Calculations on TlNbO₄ [Pnc2] with r2SCAN+D3(BJ)-ATM yield a formation energy of -2.0 eV/atom. With PET-OMAD-S (machine-learned potential), we obtain for Sc₅InN₆ [Pmmm] a polycrystalline shear modulus in the Voigt-Reuss-Hill approximation of 139.4 GPa, an E_VRH of 338.2 GPa, a Poisson's ratio νH in the Hill approximation of 0.213, a speed of sound (longitudinal, polycrystalline) of 8.614 km s⁻¹, a polycrystalline transverse sound velocity of 5.202 km s⁻¹ and a Debye temperature from elastic constants of 761.2 K. Calculations on Sc₂FeCuCo₄C₂ [I4/mmm] (at 2 GPa) with PBEsol+DMFT yield a maximum long-time d-shell magnetic moment in the paramagnetic phase of 0.396 Bohr magnetons, a largest instantaneous d-shell magnetic moment of 1.771 Bohr magnetons and a quasiparticle mass enhancement factor m*/mb of 1.438. Calculations on In3P2As [C2/m] with r2SCAN-L yield a calculated Eg of 0.6 eV. Calculations on IrCuAl4 [R-3m] with DFT-LDA yield a near-Fermi-level density of states (DOS, window half-width ≈ 0.2 eV) of 0.335 states/eV per atom. Calculations on Hg2GeSiBi4 [I-4] with rev-vdW-DF2 yield a near-Fermi-level density of states (DOS, window half-width ≈ 0.2 eV) of 0.205 states/eV per atom. Calculations on Mg3GaO [Pm-3m] with HSE06 hybrid DFT yield a lowest zone-center optical phonon frequency (negative if imaginary) of 165.3 cm⁻¹. With DFT (PBEsol), we obtain for Zr₃TaC₄ [Cmmm] a calculated Eg of 0.0 eV. With r2SCAN meta-GGA, we obtain for ZrRhAl2 [P4/mmm] a cell volume per atom of 16 Å3/atom. With DFT (PBEsol), we obtain for CuAlGaO₄ [Imma] a near-Fermi-level density of states (DOS, window half-width ≈ 0.4 eV) of 0.465 states/eV per atom, a spin polarization ratio near the Fermi energy of -69.45 %, a polycrystalline shear modulus in the Voigt-Reuss-Hill approximation of 57.70 GPa, an E_VRH of 157.0 GPa, a maximum zone-centre phonon frequency ω_max of the modelled cell of 686.6 cm⁻¹ and a maximum site-projected spin moment of 0.621 Bohr magnetons. Calculations on Mg3Ca [Pm-3m] with PET-OMAD-S (machine-learned potential) yield a cell volume per atom of 26 Å3/atom. Calculations on LaCuZn₂Al [Imm2] with DFT-LDA yield a near-Fermi-level density of states (DOS, window half-width ≈ 0.2 eV) of 0.756 states/eV per atom.